Calculations on N8 Si5 Sr2 (space group Pnma, No. 62) with r2SCAN+rVV10 yield a calculated density of 3.93 g/cm^3, an energy relative to the most stable decomposition products of -52 meV per atom and an energy of cohesion of 5.88 eV/atom. Calculations on Ge1 Nb2 (space group I4/mcm, No. 140) with r2SCAN yield a calculated density of 8.40 g/cm^3, an energy relative to the most stable decomposition products of 85 meV per atom, an energy of cohesion of 6.01 eV/atom and a density of states at the Fermi energy of 0.62 per eV per atom. With r2SCAN+rVV10, we obtain for Cd1 Cl5 Zn2 (space group C2/m, No. 12) a calculated density of 3.59 g/cm^3, an energy relative to the most stable decomposition products of 28 meV per atom and an energy of cohesion of 2.72 eV/atom. Calculations on Ir1 Te2 Zr6 (space group P6̄2m, No. 189) with r2SCAN yield a calculated density of 8.42 g/cm^3, an energy relative to the most stable decomposition products of -33 meV per atom, an energy of cohesion of 5.87 eV/atom and a density of states at the Fermi energy of 0.56 per eV per atom. Calculations on Ag1 Cu16 La15 O48 (space group R32, No. 155) with r2SCAN+U yield a calculated density of 7.18 g/cm^3, an energy relative to the most stable decomposition products of 46 meV per atom and a density of states at the Fermi energy of 0.29 per eV per atom. With r2SCAN, we obtain for Ac2 S7 Si2 (space group P2₁/c, No. 14) a calculated density of 4.58 g/cm^3, an energy relative to the most stable decomposition products of 10 meV per atom and an energy of cohesion of 5.00 eV/atom. With r2SCAN, we obtain for CaSn3 (space group R-3m) a calculated density of 5.18 g/cm^3, an energy relative to the most stable decomposition products of 67 meV per atom and a density of states at the Fermi energy of 0.12 per eV per atom. In the lab, CaSn3 (Pm-3m) shows a density of 5.989 g/cm³ (298 K). Calculations on Cu2 Ni2 O6 Te1 (space group C2/m, No. 12) with r2SCAN+U yield a calculated density of 5.61 g/cm^3 and an energy relative to the most stable decomposition products of 50 meV per atom. With r2SCAN, we obtain for Ni3 Pt9 Sc1 Ti3 (space group P4/mmm, No. 123) a calculated density of 15.31 g/cm^3, an energy of cohesion of 6.11 eV/atom and a density of states at the Fermi energy of 0.322 per eV per atom. Calculations on Ge1 Sc1 Te3 (space group R3̄, No. 148) with vdW-DF3-opt2 yield a calculated density of 5.46 g/cm^3 and an energy relative to the most stable decomposition products of 22 meV per atom. With SCAN, we obtain for As1 Cu3 Mo1 Se3 (space group Pma2, No. 28) a calculated density of 5.81 g/cm^3. Calculations on Nb1 Pb1 Ti1 W1 (space group I4/mmm, No. 139) with r2SCAN yield a calculated density of 11.12 g/cm^3, an energy of cohesion of 5.49 eV/atom and a density of states at the Fermi energy of 0.76 per eV per atom. With r2SCAN, we obtain for Li2Pt2B (space group P4/mbm) a calculated density of 10.15 g/cm^3, an energy relative to the most stable decomposition products of -78 meV per atom, an energy of cohesion of 4.78 eV/atom and a density of states at the Fermi energy of 0.17 per eV per atom. With r2SCAN+rVV10, we obtain for Ba1 K2 Si1 Te4 (space group P4̄2₁c, No. 114) a calculated density of 4.34 g/cm^3, an energy relative to the most stable decomposition products of 19 meV per atom and an energy of cohesion of 3.45 eV/atom. Calculations on Hf1 Mg2 O6 V2 (space group Pnma, No. 62) with r2SCAN+U yield a calculated density of 5.98 g/cm^3. Calculations on Ba2 Lu2 Se5 (space group Cmc2₁, No. 36) with r2SCAN yield a calculated density of 6.26 g/cm^3, an energy relative to the most stable decomposition products of 60 meV per atom and an energy of cohesion of 5.03 eV/atom. With r2SCAN, we obtain for CaCdTe2O8 (space group P2/c) a calculated density of 5.49 g/cm^3, an energy relative to the most stable decomposition products of 2 meV per atom and an energy of cohesion of 4.11 eV/atom. Calculations on Co1 Pt3 (space group Cmmm, No. 65) with r2SCAN yield a calculated density of 18.57 g/cm^3, an energy relative to the most stable decomposition products of 71 meV per atom, an energy of cohesion of 5.51 eV/atom and a density of states at the Fermi energy of 0.87 per eV per atom. Calculations on Zr4Co7Sn4 (space group I-42m) with r2SCAN yield a calculated density of 8.60 g/cm^3, an energy relative to the most stable decomposition products of 20 meV per atom, an energy of cohesion of 4.98 eV/atom and a density of states at the Fermi energy of 0.44 per eV per atom. With r2SCAN, we obtain for Cs2ZrTe3O12 (space group R-3m) a calculated density of 5.56 g/cm^3, an energy relative to the most stable decomposition products of -101 meV per atom and an energy of cohesion of 4.45 eV/atom. Calculations on Ba1 Cu2 Ge1 Se4 (space group P3₁21, No. 152) with r2SCAN yield a calculated density of 5.41 g/cm^3, an energy relative to the most stable decomposition products of 6 meV per atom and an energy of cohesion of 3.83 eV/atom. Experiment gives Ba1 Cu2 Ge1 Se4 (trigonal, P31) a density of 5.462 g/cm³ (single crystal, from X-ray cell). Calculations on Ir2 Re1 Ta1 (space group Pmm2, No. 25) with r2SCAN yield a calculated density of 20.79 g/cm^3, an energy relative to the most stable decomposition products of 130 meV per atom, an energy of cohesion of 7.91 eV/atom and a density of states at the Fermi energy of 0.56 per eV per atom. Calculations on H5 La1 Ru1 (space group Immm, No. 71) with r2SCAN yield a calculated density of 5.64 g/cm^3 and an energy of cohesion of 3.65 eV/atom. With PBEsol, we obtain for B4 Hf3 Pb2 (space group P6̄m2, No. 187) a calculated density of 12.26 g/cm^3, an energy relative to the most stable decomposition products of 64 meV per atom and a density of states at the Fermi energy of 0.39 per eV per atom. With r2SCAN, we obtain for YCu4P2 (space group R-3m) a calculated density of 6.73 g/cm^3, an energy of cohesion of 4.34 eV/atom and a density of states at the Fermi energy of 0.146 per eV per atom. With r2SCAN, we obtain for MgCdZnAs2 (space group P21/m) a calculated density of 5.64 g/cm^3 and an energy of cohesion of 2.37 eV/atom. Calculations on calcium fluorosilicate (space group P4₂/mcm, No. 132) with r2SCAN yield a calculated density of 3.35 g/cm^3, an energy relative to the most stable decomposition products of 29 meV per atom and an energy of cohesion of 5.24 eV/atom. Experiment gives CaSiF6 (phase not stated) a density of 2.66 g/cm³ (291 K). With r2SCAN, we obtain for MgCrVO4 (space group Imma) a calculated density of 4.34 g/cm^3, an energy relative to the most stable decomposition products of 3 meV per atom and an energy of cohesion of 5.73 eV/atom. With r2SCAN, we obtain for La4 Mg1 Si4 (space group Pnma, No. 62) a calculated density of 4.91 g/cm^3, an energy relative to the most stable decomposition products of 197 meV per atom, an energy of cohesion of 4.58 eV/atom and a density of states at the Fermi energy of 0.52 per eV per atom. With r2SCAN+rVV10, we obtain for Ir1 Mo2 Nb3 Te8 (space group Cm, No. 8) a calculated density of 7.96 g/cm^3, an energy relative to the most stable decomposition products of 187 meV per atom, an energy of cohesion of 4.57 eV/atom and a density of states at the Fermi energy of 0.43 per eV per atom. With r2SCAN, we obtain for Hf1 O4 Pb1 (space group P2/c, No. 13) a calculated density of 9.57 g/cm^3, an energy relative to the most stable decomposition products of 27 meV per atom and an energy of cohesion of 5.78 eV/atom. With r2SCAN, we obtain for Gd3 O13 Si3 Sr1 Y1 (space group P6₃, No. 173) a calculated density of 5.82 g/cm^3, an energy relative to the most stable decomposition products of -1 meV per atom and an energy of cohesion of 6.82 eV/atom.